Simulation summary

According to r²SCAN, Y6RuRh5 (100) [No. 65] (Y6RuRh5-terminated, with Y6RuRh5 beneath) has a directionally averaged tensile surface stress of 2.2 N/m. At the r²SCAN level, the (01-12) surface of V3C2 [R-3c] (ending in V over C) shows a directionally averaged tensile surface stress of 3.4 N/m. At the r²SCAN level, La7Pt3 (10-10) [No. 186] (La-terminated, with 2 La beneath) shows a directionally averaged tensile surface stress of 1.0 N/m. At the r²SCAN level, NiPt3 (101) [No. 139] (terminated by a half layer of Ni, with Pt beneath) shows a directionally averaged tensile surface stress of 1.4 N/m. According to r²SCAN, Sc2Mo3Ge4 (100) [No. 62] (terminated by 2 Sc, with Ge beneath) has a directionally averaged tensile surface stress of 2.5 N/m. At the r²SCAN level, SrIn4 (100) [No. 12] (SrIn-terminated, with In beneath) shows a directionally averaged tensile surface stress of 0.4 N/m. At the r²SCAN level, ordered ZnSe0.2S0.8 (001) [No. 119] (terminated by a half layer of Zn, with S, Zn, S, Zn and Se beneath) shows a directionally averaged tensile surface stress of -0.4 N/m. At the r²SCAN level, Sc2SbSe (001) [No. 62] (Sc-terminated, with Sb beneath) shows a directionally averaged tensile surface stress of -0.8 N/m.